[r²SCAN] Ti3Mn8Al (P3m1): lattice constant a = 4.682 Å, lattice constant c = 7.718 Å, density = 6.915 g/cm³, mean distance to the nearest neighbour = 2.430 Å
[HSE06+D3] AlGaTe2 (Cm), +1.5% isotropic strain within the (001) plane: lattice constant a = 7.191 Å, lattice constant b = 12.46 Å, lattice constant c = 8.893 Å, density = 4.572 g/cm³, mean distance to the nearest neighbour = 2.572 Å, shortest distance from Ga to its first shell of neighbours = 2.478 Å
[GGA-PBEsol] La2Rh4Si4ON (P4/mmm): lattice constant a = 4.016 Å, lattice constant c = 11.68 Å, density = 7.331 g/cm³, mean distance to the nearest neighbour = 2.112 Å
[GGA-PBEsol] CrSe (P6_3/mmc): lattice constant a = 3.680 Å, lattice constant c = 5.819 Å, density = 6.374 g/cm³, mean distance to the nearest neighbour = 2.575 Å [measured: a = 3.691, c = 6.031 Å (NiAs type), density 6.1 g/cm³]
[HSE] NaIn4I5 (R-3m), +2.4% biaxial strain in the (0001) plane: lattice constant a = 4.993 Å, lattice constant c = 59.00 Å, density = 4.368 g/cm³, mean distance to the nearest neighbour = 3.471 Å, shortest distance from Na to its first shell of neighbours = 3.355 Å, longest distance from Na to its first shell of neighbours = 3.355 Å
[r²SCAN] Mg2Ni2Ga3 (C2/m): lattice constant a = 9.191 Å, lattice constant b = 3.892 Å, lattice constant c = 6.494 Å, density = 5.859 g/cm³, mean distance to the nearest neighbour = 2.447 Å, β of the conventional cell = 113.7 °
[r²SCAN] Fe5BSi2 (I4/mcm): lattice constant a = 8.705 Å, lattice constant c = 4.428 Å, density = 6.853 g/cm³, mean distance to the nearest neighbour = 2.233 Å
[r²SCAN] CdHg4Se5 (I-4), -1.5% isotropic strain within the (001) plane: lattice constant a = 9.628 Å, lattice constant c = 6.321 Å, density = 7.424 g/cm³, mean distance to the nearest neighbour = 2.664 Å, shortest distance from Se to its first shell of neighbours = 2.655 Å, longest distance from Se to its first shell of neighbours = 2.677 Å
[r²SCAN] PbTi2GeO6 (Fm-3m), at p = 8 GPa: lattice constant a = 7.703 Å, density = 6.852 g/cm³, mean distance to the nearest neighbour = 2.085 Å, mean distance from the Ge site to its 12 nearest neighbours = 2.724 Å
[r²SCAN] HfZrTi2Nb4Ge4 (Amm2), +1% strain applied along the [100] axis: lattice constant a = 5.443 Å, lattice constant b = 5.396 Å, lattice constant c = 14.58 Å, density = 7.971 g/cm³, mean distance to the nearest neighbour = 2.703 Å, shortest distance from Ge to its first shell of neighbours = 2.687 Å
[r²SCAN] Sn5STe4 (R-3m), -1% isotropic strain within the (10-10) plane: lattice constant a = 4.448 Å, lattice constant c = 53.45 Å, density = 6.237 g/cm³, mean distance to the nearest neighbour = 3.089 Å, shortest distance from S to its first shell of neighbours = 2.937 Å, longest distance from S to its first shell of neighbours = 2.981 Å
[r²SCAN] Cs2HI (P4/mbm), -0.5% biaxial strain in the (001) plane: lattice constant a = 8.847 Å, lattice constant c = 4.368 Å, density = 3.825 g/cm³, mean distance to the nearest neighbour = 3.303 Å, shortest distance from H to its first shell of neighbours = 3.095 Å, longest distance from H to its first shell of neighbours = 3.095 Å